Calculated properties

Q: What does r2SCAN+rVV10 give for one Xe atom in normal-density SiO2 continuous random network generated by bond switching (at one cell's bottleneck, in a ring of 8 Si and 8 O atoms, centred 2.06 Å from the nearest atom of the undisturbed glass, closest contact Xe to O 2.81 Å, at the transition state) (remark: the glass is a bond-switching model)?
A: The net Bader charge of the xenon atom is 0.06 e, the maximum host-atom displacement is 0.82 Å and the glass strain energy is 1.40 eV.